First-principles data

[DFT-HSE06] Sc,W-codoped polar orthorhombic ZrO2 (Pca2₁) with 12.5% Sc and 6.25% W on the cation sites, 0 GPa, Zr26Sc4W2O64 quasirandom supercell, single configuration (remark: not checked against measurements): lattice constant a = 5.274 Å, lattice constant b = 5.039 Å, lattice constant c = 5.071 Å
[r²SCAN+rVV10] bare Ta(110) slab, surface Ta atom (bonded to 10 Ta, and to F of the adsorbate; level with the adsorbate-free surface's top heavy atom; one of 4 alike) beside reacted MoF6 (split into F4Mo (on Ta) and 2 × F (on Ta)), adsorbed at a surface density of 0.81 × 10¹⁴ per cm² (remark: other products may be lower): shortest bond length Ta-Ta = 2.72 Å, longest bond length Ta-Ta = 3.35 Å, bond length Ta-F (to the adsorbate) = 2.19 Å
[RPBE//rev-vdW-DF2] Rh(cyclo[C(CHCH3)CHCHCHCH])(cod)* dissociation on Rh(211) (yielding Rh(cod)* + cyclo[C(CHCH3)CHCHCHCH]*), cod: 1,5-cyclooctadiene (remark: a bond is so stretched that an adsorbate may be little more than its pieces; an adsorbate's ring lies on the surface, and has nearly left its metal): activation barrier from the adsorbed reactant = 0.25 eV
[LAK on r²SCAN geometries] ZnO:Ce (P6_3mc, N_Ce = 8.8×10²⁰ cm⁻³, substitutional on 2.08% of the Zn sublattice), dopants neutral and periodically arranged, cell fixed at undoped r2SCAN, Wyckoff site symmetry m, no SOC (remark: not checked against measurements; another form is close in energy, and other methods may prefer it; the relaxation didn't fully converge): shift of the valence band edge on doping (aligned at the host's cores) = -0.010 eV, spectral weight kept by the valence band edge = 92 %, share of the valence band edge on Ce = 0.1 %, spin splitting of the valence band edge (minority minus majority) = 0.000 eV, shift of the conduction band edge on doping (aligned at the host's cores) = 0.050 eV, spectral weight kept by the conduction band edge = 95 %